Computed values

crystal  symmetry  functional  L*  redness (a*)  CIELAB b*  C* value in CIELAB color space
trigonal LaNiPdGa  P-3m1  r2SCAN  75  0.00  4  4
orthorhombic Sr2Ag3Ga2  Cmcm  r2SCAN  81  -1  -1  1
rhombohedral Ti2PtC  R-3m  r2SCAN  72  -2  -5  5
tetragonal Ru3ZnAl4  P4/mmm  r2SCAN  76  -2  9  9